Ag2Na2S4Th in C2/m; r2SCAN meta-GGA; average atomic basin volume of sodium from Bader analysis 10.4 Å3; average atomic basin volume of silver from Bader analysis 20.6 Å3; average atomic basin volume of thorium from Bader analysis 20.4 Å3; average atomic basin volume of sulfur from Bader analysis 31.5 Å3
Ge2PdTi6 in P-62m; r2SCAN meta-GGA; average atomic basin volume of titanium from Bader analysis 12.5 Å3; average atomic basin volume of palladium from Bader analysis 24.9 Å3; average atomic basin volume of germanium from Bader analysis 24.1 Å3
GaSc4Zn in C2/m; r2SCAN meta-GGA; average atomic basin volume of scandium from Bader analysis 15.8 Å3; average atomic basin volume of zinc from Bader analysis 27.1 Å3; average atomic basin volume of gallium from Bader analysis 29.5 Å3
TiNb4Ir5 in P4/mmm; r2SCAN meta-GGA; average atomic basin volume of titanium from Bader analysis 8.3 Å3; average atomic basin volume of niobium from Bader analysis 12.8 Å3; average atomic basin volume of iridium from Bader analysis 19.4 Å3
SSr3Te2 in P-3m1; r2SCAN+rVV10; average atomic basin volume of strontium from Bader analysis 20.1 Å3; average atomic basin volume of tellurium from Bader analysis 50.9 Å3; average atomic basin volume of sulfur from Bader analysis 39.0 Å3
Mg5AuGa2 in Pbam; r2SCAN meta-GGA; average atomic basin volume of magnesium from Bader analysis 7.1 Å3; average atomic basin volume of gold from Bader analysis 41.6 Å3; average atomic basin volume of gallium from Bader analysis 38.5 Å3
AuC2Sc4 in Cmcm; r2SCAN meta-GGA; average atomic basin volume of scandium from Bader analysis 11.3 Å3; average atomic basin volume of gold from Bader analysis 33.0 Å3; average atomic basin volume of carbon from Bader analysis 19.1 Å3
La6SbSi2 in Immm; r2SCAN meta-GGA; average atomic basin volume of lanthanum from Bader analysis 29.4 Å3; average atomic basin volume of silicon from Bader analysis 28.6 Å3; average atomic basin volume of antimony from Bader analysis 43.7 Å3
Rb2Pa(IO3)6 in R-3; r2SCAN meta-GGA; average atomic basin volume of rubidium from Bader analysis 26.1 Å3; average atomic basin volume of protactinium from Bader analysis 17.8 Å3; average atomic basin volume of iodine from Bader analysis 17.9 Å3; average atomic basin volume of oxygen from Bader analysis 16.6 Å3
Al6Gd2PtSi4 in R-3m; r2SCAN meta-GGA; average atomic basin volume of gadolinium from Bader analysis 18.5 Å3; average atomic basin volume of platinum from Bader analysis 39.1 Å3; average atomic basin volume of aluminum from Bader analysis 7.7 Å3; average atomic basin volume of silicon from Bader analysis 33.2 Å3
K2PdS4W in Fddd; r2SCAN+rVV10; average atomic basin volume of potassium from Bader analysis 22.3 Å3; average atomic basin volume of palladium from Bader analysis 21.0 Å3; average atomic basin volume of tungsten from Bader analysis 14.9 Å3; average atomic basin volume of sulfur from Bader analysis 30.8 Å3
SmGa2 in P6/mmm; r2SCAN meta-GGA; average atomic basin volume of samarium from Bader analysis 20.4 Å3; average atomic basin volume of gallium from Bader analysis 22.4 Å3
C2Hf2Nb in C2/c; r2SCAN meta-GGA; average atomic basin volume of hafnium from Bader analysis 14.7 Å3; average atomic basin volume of niobium from Bader analysis 15.6 Å3; average atomic basin volume of carbon from Bader analysis 13.4 Å3
HfRb2S3 in Cmcm; r2SCAN+rVV10; average atomic basin volume of rubidium from Bader analysis 29.0 Å3; average atomic basin volume of hafnium from Bader analysis 13.6 Å3; average atomic basin volume of sulfur from Bader analysis 36.2 Å3
Rb3Te3Zr in C2/m; r2SCAN+rVV10; average atomic basin volume of rubidium from Bader analysis 32.0 Å3; average atomic basin volume of zirconium from Bader analysis 19.7 Å3; average atomic basin volume of tellurium from Bader analysis 61.1 Å3
Li7PuO6 in R3; r2SCAN+U; average atomic basin volume of lithium from Bader analysis 3.0 Å3; average atomic basin volume of plutonium from Bader analysis 14.8 Å3; average atomic basin volume of oxygen from Bader analysis 17.4 Å3
AsBrHg3S4 in P6_3mc; r2SCAN meta-GGA; average atomic basin volume of mercury from Bader analysis 23.9 Å3; average atomic basin volume of arsenic from Bader analysis 23.8 Å3; average atomic basin volume of sulfur from Bader analysis 26.2 Å3; average atomic basin volume of bromine from Bader analysis 34.7 Å3
BaGa2Si2 in Cmcm; r2SCAN meta-GGA; average atomic basin volume of barium from Bader analysis 26.6 Å3; average atomic basin volume of gallium from Bader analysis 21.3 Å3; average atomic basin volume of silicon from Bader analysis 22.7 Å3
BiGaO3 in Pnma; r2SCAN meta-GGA; average atomic basin volume of bismuth from Bader analysis 16.2 Å3; average atomic basin volume of gallium from Bader analysis 6.9 Å3; average atomic basin volume of oxygen from Bader analysis 11.7 Å3
LuP2S6Tl in P2_1; r2SCAN meta-GGA; average atomic basin volume of thallium from Bader analysis 31.0 Å3; average atomic basin volume of lutetium from Bader analysis 14.2 Å3; average atomic basin volume of phosphorus from Bader analysis 10.7 Å3; average atomic basin volume of sulfur from Bader analysis 28.2 Å3
HfIrPtZn in F-43m; r2SCAN meta-GGA; average atomic basin volume of hafnium from Bader analysis 11.6 Å3; average atomic basin volume of iridium from Bader analysis 20.7 Å3; average atomic basin volume of platinum from Bader analysis 20.1 Å3; average atomic basin volume of zinc from Bader analysis 11.1 Å3
orthorhombic Mo2O8Zr; r2SCAN meta-GGA; average atomic basin volume of zirconium from Bader analysis 10.2 Å3; average atomic basin volume of molybdenum from Bader analysis 11.0 Å3; average atomic basin volume of oxygen from Bader analysis 18.0 Å3
CaZrTiIr2 in I-4m2; r2SCAN meta-GGA; average atomic basin volume of calcium from Bader analysis 14.2 Å3; average atomic basin volume of zirconium from Bader analysis 15.0 Å3; average atomic basin volume of titanium from Bader analysis 11.7 Å3; average atomic basin volume of iridium from Bader analysis 31.9 Å3
GaTiZr in P6_3/mmc; r2SCAN meta-GGA; average atomic basin volume of zirconium from Bader analysis 17.3 Å3; average atomic basin volume of titanium from Bader analysis 13.2 Å3; average atomic basin volume of gallium from Bader analysis 23.3 Å3